Calculated properties

Q: What does r²SCAN give for orthorhombic Y₂PtGe₃ (space group No. 69)?
A: The interband imaginary permittivity ε″ at 3 eV is 14 and the interband imaginary permittivity ε″ at 5 eV is 8.0.

Task: estimate the r²SCAN result for rhombohedral Ca₂PtAl₃ (space group No. 166).
Answer: interband imaginary permittivity ε″ at 0.5 eV 58, interband imaginary permittivity ε″ at 0.75 eV 39, interband imaginary permittivity ε″ at 1 eV 36, interband imaginary permittivity ε″ at 1.25 eV 32, interband imaginary permittivity ε″ at 1.5 eV 26 and interband imaginary permittivity ε″ at 2 eV 15